{"formula": "rhombohedral Pb2 S1 Se1 Sn2 Te2", "sg": "#166", "case": "4:4 superlattice", "xc": "DFT-r2SCAN", "theoretical density [g/cm3]": 7.017, "average nearest-neighbor distance ⟨dNN⟩ [Å]": 3.065, "lattice parameter along the a axis [Å]": 4.404, "c lattice constant [Å]": 86.05, "average distance from Pb to its 6 nearest neighbors [Å]": 3.144, "average distance from Sn to its 6 nearest neighbors [Å]": 3.085}
{"formula": "orthorhombic Ga4 Ge1 La2 Pd2 Si1", "sg": "#25", "case": "1:1 superlattice", "xc": "DFT-r2SCAN", "formation energy [eV per atom]": -0.78}
{"formula": "cubic La2 Mg1 Pb1", "sg": "#225", "xc": "DFT-r2SCAN", "theoretical density [g/cm3]": 6.712, "average nearest-neighbor distance ⟨dNN⟩ [Å]": 3.446, "lattice parameter along the a axis [Å]": 7.958, "average distance from Mg to its 8 nearest neighbors [Å]": 3.446}
{"formula": "orthorhombic Ag1 Cu1 N4 P2", "sg": "#17", "case": "2:2 superlattice", "xc": "DFT-HSE06", "remark": "doubtful", "hole effective mass (harmonic mean over directions) [m0]": 2.675}
{"formula": "CoNiSi2", "sg": "P21", "xc": "LAK", "remark": "doubtful: it includes the strain energy of another functional's geometry", "formation energy [eV per atom]": -0.27}
{"formula": "tetragonal Cu4 Ga1 In1 Mn1 Zn1", "sg": "#123", "case": "1:1 superlattice", "xc": "EV93", "density of states within about 0.4 eV of the Fermi energy [states/eV per atom]": 0.349, "spin polarization P close to the Fermi level [%]": -20.58, "largest atomic spin magnetic moment [μ_B]": 3.450}
{"formula": "monoclinic Cd2 S1 Se4 Te1", "sg": "#12", "case": "2:2 superlattice", "xc": "DFT-r2SCAN", "average volume per atom [A^3/atom]": 24.8}
{"formula": "Cu2GeTeSe2", "sg": "Cmc21", "xc": "N12", "formation energy [eV per atom]": -0.16}
{"formula": "RuIrNi4Al2C", "sg": "P4mm", "case": "1 + 1 superlattice", "xc": "DFT-PBEsol", "reflectance at 589 nm [%]": 56.58, "index of refraction n for 589 nm light": 2.736, "imaginary refractive index (589 nm)": 3.354, "index of refraction n for 193 nm light": 2.137, "imaginary refractive index (193 nm)": 1.921}
{"formula": "rhombohedral Ag3 Pt2 Ti3", "sg": "#166", "case": "1:1 superlattice", "xc": "MS2", "theoretical Eg [eV]": 0.00}
{"formula": "MgZnC3", "sg": "P2/c", "case": "2 + 2 superlattice", "xc": "DFT-r2SCAN", "average distance from Mg to its 6 nearest neighbors [Å]": 2.371, "average distance from Zn to its 6 nearest neighbors [Å]": 2.307}
{"formula": "orthorhombic Al1 Co2 Cu1 Ga1 Ti1", "sg": "#26", "case": "2:2 superlattice", "xc": "DFT-r2SCAN", "average volume per atom [A^3/atom]": 12.4}